First-principles data

Within DFT (r2SCAN), In2Ba3Te4 (space group No. 164) is found to have a crystal density of 5.29 g/cm^3, an energy above the convex hull of competing phases of 37 meV/atom and a cohesive energy (E_coh) of 3.70 eV atom⁻¹. Within r2SCAN+rVV10, Sn2CuS4 (space group No. 227) is found to have a crystal density of 4.86 g/cm^3, an energy above the convex hull of competing phases of 38 meV/atom, a cohesive energy (E_coh) of 3.79 eV atom⁻¹ and a density of states at the Fermi energy of 0.40 per eV per atom. Within DFT (r2SCAN), K2HgGeTe4 (space group I-42m) is found to have a crystal density of 5.26 g/cm^3, an energy above the convex hull of competing phases of -10 meV/atom and a cohesive energy (E_coh) of 2.53 eV atom⁻¹. Ti5Ru5Sb (space group P3m1) was studied in r2SCAN+rVV10, where its crystal density equals 8.40 g/cm^3, its energy above the convex hull of competing phases equals 67 meV/atom, its cohesive energy (E_coh) equals 6.25 eV atom⁻¹ and its density of states at the Fermi energy equals 0.38 per eV per atom.